Computed values

According to r2SCAN+rVV10, the reaction Ga(CH3)3(g) + H* → Ga(CH3)2* + CH4(g) (exchange with a surface group; the two bonds swap partners) at a surface Si atom on (001)-oriented silicon with a chemisorbed hydrogen adlayer (2×1 reconstruction) (2.36 nm² supercell) has a Ga-Si distance at the transition state (a bond that the reaction forms) of 2.69 Å, a C-H distance at the transition state (a bond that the reaction forms) of 1.57 Å, a Ga-C distance at the transition state (a bond that the reaction breaks) of 2.18 Å, a Si-H distance at the transition state (a bond that the reaction breaks) of 1.86 Å and a lower bound on the transition state's imaginary frequency of 1146 cm-1.